DFT results

crystal  system  method  remark  result
WO2Cl2 + SiH3 → WO2Cl + SiH3Cl reaction with all species adsorbed on the Si-terminated (112) surface of the tetragonal phase of WSi2  -  rev-vdW-DF2  -  W-Cl distance in the transition state (breaking bond) 2.64 Å; Cl-Si distance in the transition state (forming bond) 2.47 Å; magnitude of the transition state's imaginary frequency (rigid slab) 166 cm-1; net Bader charge on the adsorbate in the transition state -1.62 e; zero-point correction to the forward barrier 0.00 eV
a-SiO2 (4.1 OH/nm²)  MoCl5 adsorbed on a full inhibitor layer of 1,3-diisopropylimidazol-2-ylidene (bound by IiPr + H* → C9H17N2*; 0.7 per nm²), 1.45 nm² surface unit cell  transition-state theory on optB88-vdW//r2SCAN+rVV10  not checked against measurements; one patch of a glass that a learned potential made; the slab has a lower form; with estimated vibrations  Arrhenius activation energy of molecular desorption (400 °C) 2.25 eV; log10 of the rate constant of molecular desorption in s⁻¹ (250 °C) -2.7; log10 of the rate constant of molecular desorption in s⁻¹ (400 °C) 2.2; log10 of the rate constant of molecular desorption in s⁻¹ (550 °C) 5.2
a-Al2O3 (7.2 OH/nm²)  reaction [C5H7O2]* + Mo(C6H6)2 → [C5H7O2]Mo(C6H6)* + C6H6 at a full inhibitor layer of acetylacetone (enol) (bound by Hacac + OH* → C5H7O2* + H2O; 3.6 per nm²), surface cell area 1.11 nm², p = 10 Pa  transition-state theory on rev-vdW-DF2//r2SCAN+rVV10  not checked against measurements; a structure isn't fully relaxed; from a constrained structure, not a true saddle; one patch of a glass that a learned potential made; the slab has a lower form; the top may be a constrained point on the way into the layer; the true top may be higher; with estimated vibrations  log10 of the net rate per site in s⁻¹, ignoring competing reactions (150 °C) -15.8; log10 of the net rate per site in s⁻¹, ignoring competing reactions (250 °C) -12.6; log10 of the net rate per site in s⁻¹, ignoring competing reactions (350 °C) -10.4
RhCl(CO)2* dissociation into RhCl(CO)* and CO* on H-precovered Rh(111) (11.9 H/nm²)  1.01 nm² surface supercell  optB88-vdW//rev-vdW-DF2  the same calculation in rev-vdW-DF2 missed its lab check on clean surfaces' barriers  activation barrier from the adsorbed reactant 0.19 eV; energy of the transition state relative to the gas-phase reactant -2.59 eV; energy of the transition state less that on the clean surface, both relative to the gas 0.67 eV
gaseous NbOBr3  name: tribromooxoniobium  ωB97M-V without VV10//ωB97X-D3(BJ)  not checked against measurements  mean static electronic polarizability 16.0 Å³
native oxide of molybdenum, modeled as amorphous MoO3 with 4.1 OH per nm²  butylphosphonic acid adsorbed, 1.46 nm² surface unit cell  HSE06-D3(BJ)//r2SCAN+rVV10  not checked against measurements; one patch of a glass that a learned potential made  molecular adsorption energy (negative if bound) -1.70 eV
(0001) face of beta-Si3N4 bearing 6.0 NH2 and 6.0 NH species per square nanometre  O atom (in C4H10AlO; bonded to C and Al; accepting 3 H bonds from N) of the adsorbed product of the step N-H* + AlMe2(OiPr) → N-AlMe(OiPr)* + CH4, areal coverage of 0.67 per square nanometer  r2SCAN+rVV10  the product may have lower forms  bond length O-C 1.43 Å; bond length O-Al 1.80 Å; shortest hydrogen-bond length from H to its acceptor (accepted from N) 1.89 Å; height above the adsorbate-free surface's top heavy atom 0.7 Å
cubic diamond (C)  single vacancy neighboring a substitutional N atom (Vac_C–N_C), lowest-energy structure taken separately for each charge  hybrid DFT (HSE06)  -  relaxation volume (charge -1, Fermi level at the valence band top) -0.1 Å³; relaxation volume (charge -1, Fermi level at the conduction band bottom) -0.9 Å³; slope of the formation energy with tensile biaxial strain in the (001) plane (charge -1, Fermi level at the valence band top) 3 meV/%; slope of the formation energy with tensile strain under uniaxial stress along [110] (charge -1, Fermi level at the valence band top, minimum over orientations) -41 meV/%; slope of the formation energy with tensile strain under uniaxial stress along [110] (charge -1, Fermi level at the valence band top, maximum over orientations) 44 meV/%
a-TiO2 (4.1 OH/nm²)  bis(ethylcyclopentadienyl)ruthenium adsorbed on a full inhibitor layer of bis(dimethylamino)dimethylsilane (bound by SiMe2(NMe2)2 + H* → SiC4H12N* + C2H7N; 2.0 per nm²), surface cell area 1.46 nm², p = 10 Pa  transition-state theory on optB88-vdW//r2SCAN+rVV10  not checked against measurements; one patch of a glass that a learned potential made; with estimated vibrations  log10 of the equilibrium fractional coverage by the intact molecule, ignoring reactions (250 °C) -5.2
BCl3 adsorption on OH- and H-covered Si(100)-2×1, one OH and one H per dimer, all OH on the same side of the row  molecularly adsorbed at 0.85 per nm²  RPBE-D3//r2SCAN+rVV10  not checked against measurements; at best metastable, as a reacted form is lower in r2SCAN+rVV10  adsorption energy (negative if bound) -0.78 eV
t-phase ZrO2 (P42/nmc) with 6.25% Gd (cation-site basis) and 1.56% compensating O vacancies (O-site basis)  Zr30Gd2O63 SQS supercell, one configuration, matched to the polar phase's (111) plane at +3% biaxial strain, own lowest-energy orientation  r2SCAN+rVV10  not checked against measurements; the tetragonal cell is distorted, and is tetragonal only on average  shortest edge of the pseudocubic cell 5.156 Å; middle edge of the pseudocubic cell 5.162 Å; longest edge of the pseudocubic cell 5.276 Å
a-HfO2 (6.7 OH/nm²)  surface Hf atom (bonded to 6 O, and to Cl of the adsorbate; 3.2 Å below the adsorbate-free surface's top heavy atom) beside intact adsorbed TiCl4, areal coverage of 0.84 per square nanometer  r2SCAN on r2SCAN+rVV10 geometries  one small patch, and a learned potential made the glass; a bond of the surface opens  Bader charge of Hf (ground state) 2.66 e; Bader charge of Hf (with the core hole, counting its charge) 2.79 e
hexagonal ZnO (P63mc) in which Ge substitutes for 2.08% of the Zn (dopant concentration 8.8×10²⁰ cm⁻³)  periodic dopants in charge state q = 0, undoped lattice parameters from r2SCAN, w/o SOC  DFT (r2SCAN)  not checked against measurements  dopant scattering potential for electrons (rms matrix element times cell volume, between states 0.60 Å⁻¹ apart and 1.05 eV from the band edge) 100 eV Å³
one In atom on free-standing monolayer 1H-MoS2 with one Mo vacancy  -  r2SCAN+rVV10  this method missed its lab check  binding energy (at its deepest site, against the free atom, positive if bound) 5.03 eV; energy relative to the free atom (at the transition state for passing through) -3.24 eV; energy relative to bulk In (at its deepest site) -2.39 eV; energy relative to bulk In (at the transition state for passing through) -0.60 eV; energy relative to an adatom on the pristine sheet (at its deepest site) -3.63 eV; energy relative to an adatom on the pristine sheet (at the transition state for passing through) -1.84 eV
Hf(OEt)4 adsorbed on W(110), with half a layer of O in threefold hollows (2×1)  molecularly adsorbed at 0.59 per nm²  r2SCAN+rVV10  -  deformation energy of the surface 0.93 eV; deformation energy of the adsorbate 2.14 eV; interaction energy of the deformed adsorbate and surface -5.96 eV; nonlocal dispersion term of the adsorption energy -1.22 eV
amorphous SiO2 containing one OH for every six silicon atoms (simulated as Si36O75H6)  reaction Si-OH + NH3 → Si-NH2 + H2O of one molecule with one Si-OH bond, at one 1.61 Å bond picked for a low transition state, with the attacked Si bonded to 4 O, and the leaving O to 1 H and 1 Si at an angle of 131° to the bond, in the product  r2SCAN+rVV10  the glass is a bond-switching model  distance from the attacked Si to the molecule's N 1.69 Å
interstitial N at the Σ5 (210)[001] STGB in CaF2-type NiSi2  areal solute density 1/1.30 nm⁻²  DFT (PBEsol)  not checked against measurements; the cut leaves faces that lie above the crystal's plain ones  Rice-Wang change in the work of separation per solute atom (negative if embrittling) (solute at its most stable site on either fracture surface) -0.22 eV
reaction Mo((CH3)3CN)2* → Mo(CH3C(CH2)(CH3)N)((CH3)3CN)* + H* on Si-terminated Mo3Si(110)  -  optB88-vdW//rev-vdW-DF2  this method puts whole depositions too far uphill  reaction energy (each species adsorbed separately) 0.67 eV
In-Ga-O in the amorphous phase (In:Ga at. ratio 1:5)  O atom (bonded to 3 Ga at 1.81 to 1.93 Å) (the lower in coupling of 2 such), non-defective cell, melt-quench realization 2  LAK on r2SCAN geometries  such values missed their lab check; a learned potential made the glass  quadrupole coupling C_Q of ¹⁷O 3.64 MHz
ZrO2 in the polar orthorhombic Pca2_1 structure with La replacing 6.25% and Al replacing 6.25% of the cations, charge-balanced by vacancies on 3.12% of the O sites  σ = 0, Zr28La2Al2O62 SQS (one configuration), homogeneous P reversal through P4_2/nmc  HSE06 on r2SCAN+rVV10 geometries  not checked against measurements; the polar phase is strongly distorted; the reversed state isn't stable  barrier to reach the tetragonal phase 0.4 meV per formula unit
SiMe3(NHSiMe3) adsorbed on 4H-SiC(0001), with one OH on each top Si atom  coverage 0.56 per nm², intact  r2SCAN+rVV10  an idealized termination  deformation energy of the surface 0.01 eV; deformation energy of the adsorbate 0.06 eV; interaction energy of the deformed adsorbate and surface -0.64 eV; nonlocal dispersion term of the adsorption energy -0.45 eV
clean Mo(110) surface  tricarbonyl(cycloheptatriene)molybdenum adsorbed on a full inhibitor layer of acetylacetone (enol) (bound by Hacac → C5H7O2* + ½ H2; 3.3 per nm²), less one molecule per cell,, 1.54 nm² surface unit cell  transition-state theory on optB88-vdW//r2SCAN+rVV10  not checked against measurements; with estimated vibrations  Arrhenius activation energy of molecular desorption (250 °C) 1.34 eV; log10 of the rate constant of molecular desorption in s⁻¹ (150 °C) 4.8; log10 of the rate constant of molecular desorption in s⁻¹ (250 °C) 7.9; log10 of the rate constant of molecular desorption in s⁻¹ (350 °C) 9.9
C2H3F⁺ formation from gas-phase CH2FCH2 (e⁻ + CH2FCH2 → C2H3F⁺ + H + 2e⁻)  parent molecule: 2-fluoroethyl radical  ωB97M-V//ωB97X-D3(BJ)  not checked against measurements  thermochemical threshold energy at 0 K 11.45 eV
the intrinsic stacking fault on (111) in a random zinc-blende Cd0.5Mg0.5Te alloy  without segregation  HSE06 on r2SCAN geometries  the same calculation in r2SCAN missed its lab check  fault energy 2.9 mJ/m²